DFT results

Within hybrid DFT (HSE06), tetragonal RbAgMg2Sb2 [#99] (remark: doubtful: it includes the strain energy of another functional's geometry) is found to have a ΔH_mix relative to RbMgSb (P4/nmm) and AgMgSb (P4/nmm) of 29.47 meV/atom.
tetragonal Rb3AgMg4Sb4 [#107] was studied in DFT (r2SCAN) (remark: doubtful: the cell and its end members may not have kept one structure), where its ΔH_mix relative to RbMgSb (P4/nmm) and AgMgSb (P4/nmm) equals 29.32 meV/atom.